Computed values

With r2SCAN, we obtain for Mg at the Σ11 (332)[1-10] symmetric tilt grain boundary in fcc Al (substituting on the most compressed Al site, one solute atom per 1.12 nm²) (remark: this method missed its lab check) an E_seg relative to a substitutional site in bulk Al (negative if bound) of 0.01 eV.